Computed values

NbVSi4 (P2) / r2SCAN / mean E_vac for a set of vacancies 2.25 eV
FeNi12Sn3 (P4/mmm) / r2SCAN / mean E_vac for a set of vacancies 1.15 eV
B20 ReSi / r2SCAN / mean E_vac for a set of vacancies 1.51 eV
Co5Ni4 (I4/mmm) / r2SCAN / mean E_vac for a set of vacancies 1.68 eV
FeIr (Pm-3m) / r2SCAN / mean E_vac for a set of vacancies 1.26 eV
Mn2Co3Ge (P-3m1) / r2SCAN / mean E_vac for a set of vacancies 1.14 eV
Gd3Ni6Si2 (Im-3m) / r2SCAN / mean E_vac for a set of vacancies 1.59 eV
Mn3CoSi (P213) / r2SCAN / mean E_vac for a set of vacancies 1.60 eV
Fe3Ni4 (I4/mmm) / r2SCAN / mean E_vac for a set of vacancies 1.74 eV
Sr2Cu5Al5 (Cmmm) / r2SCAN / mean E_vac for a set of vacancies 1.35 eV
SrAg9Zn2 (I4_1/amd) / r2SCAN / mean E_vac for a set of vacancies 0.81 eV
PuSi (Pnma) / r2SCAN / mean E_vac for a set of vacancies 2.02 eV